DFT results

Pt₁₂FeNi₂ [I4/m] was studied in SevenNet-0 (machine-learned potential), where its bulk modulus equals 220 GPa.
BaIrPb [P4/nmm] was studied in PET-MAD-S 1.6 (machine-learned potential), where its bulk modulus equals 31 GPa.